Q: What does binary-encounter-Bethe (BEB) theory on Hartree-Fock orbitals with an ωB97M-V threshold give for gaseous IrCp(CO)(NMe3) (name: carbonyl(cyclopentadienyl)(trimethylamine)iridium) (remark: not checked against measurements; Hartree-Fock's electronic state may differ from DFT's)?
A: The σ_ion (total, electron impact, 8 eV) is 0.683 Å², the σ_ion (total, electron impact, 10 eV) is 1.67 Å², the σ_ion (total, electron impact, 12 eV) is 3.27 Å², the σ_ion (total, electron impact, 15 eV) is 5.79 Å², the σ_ion (total, electron impact, 20 eV) is 11.6 Å² and the σ_ion (total, electron impact, 30 eV) is 20.9 Å².

Task: estimate the binary-encounter-Bethe (BEB) theory on Hartree-Fock orbitals with an ωB97M-V threshold result for gaseous Mn(CO)3 (name: tricarbonylmanganese) (remark: not checked against measurements; Hartree-Fock's electronic state may differ from DFT's).
Answer: σ_ion (total, electron impact, 8 eV) 0.207 Å², σ_ion (total, electron impact, 10 eV) 0.685 Å², σ_ion (total, electron impact, 12 eV) 1.10 Å², σ_ion (total, electron impact, 15 eV) 1.64 Å², σ_ion (total, electron impact, 20 eV) 3.06 Å² and σ_ion (total, electron impact, 30 eV) 6.25 Å²

Q: What does binary-encounter-Bethe (BEB) theory on Hartree-Fock orbitals with an ωB97M-V threshold give for gaseous Mo(C6H6) (name: (benzene)molybdenum) (remark: not checked against measurements; Hartree-Fock's electronic state may differ from DFT's)?
A: The σ_ion (total, electron impact, 8 eV) is 1.77 Å², the σ_ion (total, electron impact, 10 eV) is 3.56 Å², the σ_ion (total, electron impact, 12 eV) is 5.45 Å², the σ_ion (total, electron impact, 15 eV) is 8.21 Å², the σ_ion (total, electron impact, 20 eV) is 12.5 Å² and the σ_ion (total, electron impact, 30 eV) is 18.1 Å².

Task: estimate the binary-encounter-Bethe (BEB) theory on Hartree-Fock orbitals with an ωB97M-V threshold result for gaseous Al(EtCp) (name: (ethylcyclopentadienyl)aluminium) (remark: not checked against measurements).
Answer: σ_ion (total, electron impact, 8 eV) 0.0688 Å², σ_ion (total, electron impact, 10 eV) 1.21 Å², σ_ion (total, electron impact, 12 eV) 2.68 Å², σ_ion (total, electron impact, 15 eV) 4.70 Å², σ_ion (total, electron impact, 20 eV) 8.68 Å² and σ_ion (total, electron impact, 30 eV) 14.3 Å²